Simulation summary

a free-standing (001) film of 6 cation layers cut from antipolar orthorhombic (Pbca) ZrO2, indexed on a 10.1 × 5.3 × 5.1 Å cell, bare, doped with 2 N for O and 1 O vacancy per 53 Å² cell, dopants in the second cation layer / one-shot HSE06 on r²SCAN+rVV10 orbitals and geometries (remark: not checked against measurements; includes a lasting rearrangement of the host; includes a move of the O vacancy to the surface; the k-mesh can miss a band edge) / E_vac − E_VBM at the surface closest to the dopants 8.03 eV / ionisation potential of the surface furthest from the dopants 7.31 eV / χ (dopant-side surface) 3.39 eV / E_EA at the face opposite the dopant side 2.68 eV / computed VBM–CBM gap (counting any surface states) 4.63 eV
a-InGaZnO (In:Ga:Zn = 1:1:2), Zn atom (bonded to 4 O; 3.65 Å from the defect) at an O vacancy with one H 2.4 Å away (charge -1; as H on metal; the missing O was bonded to 1 In, 1 Ga and 2 Zn; the metals nearest to the vacant site are Zn at 1.5 Å, Zn at 1.6 Å, In at 2.0 Å, Ga at 3.0 Å and Ga at 3.6 Å) / DFT (r2SCAN) (remark: such values missed their lab check; a learned potential made the glass; it may ionize in a larger cell; metals trap two of the electrons, and in HSE06 such forms are almost never as stable as charge +1; includes a lasting rearrangement of the glass) / QCC C_Q for Zn-67 24.3 MHz / asymmetry parameter η of the electric field gradient tensor 0.61